Crystal; Symmetry; System; Functional; Remark; Mean electron effective mass [electron masses]
RbIF6; R-3m; -; r²SCAN; doubtful; 4.09
La3TiO4Cl5; Pnma; -3% biaxial strain in the (100) plane, other dimensions held; HSE06; -; 1.87